DFT results

| compound | case | functional | remark | minimum log10 ratio of the uptake rate on Cu(111) to that on InGaZnO₄ at 150 °C | minimum log10 ratio of the uptake rate on Cu(111) to that on InGaZnO₄ at 250 °C | minimum log10 ratio of the uptake rate on Cu(111) to that on InGaZnO₄ at 350 °C | upper limit of the log10 uptake-rate ratio Cu(111)/InGaZnO₄ at 150 °C | upper limit of the log10 uptake-rate ratio Cu(111)/InGaZnO₄ at 250 °C | upper limit of the log10 uptake-rate ratio Cu(111)/InGaZnO₄ at 350 °C |
|---|---|---|---|---|---|---|---|---|---|
| pristine Cu(111) compared to a-InGaZnO₄ with a surface OH density of 6.9 per nm² | initial uptake of HfCl4 after the inhibitor (dimethylamino)trimethylsilane (100 Pa; a full layer wherever it stays), precursor partial pressure 10 Pa | transition-state theory on optB88-vdW//r²SCAN+rVV10 (no better than guessing on published processes) | r2SCAN+rVV10 missed its lab check on sticking probabilities; first steps on ideal surfaces, not a film's selectivity; one patch of a glass that a learned potential made; the limits are for a further step that takes 1 s or no time; the slab has a lower form; this approach missed its lab check on selectivity | 10.4 | 6.5 | 3.8 | 24.3 | 20.8 | 18.4 |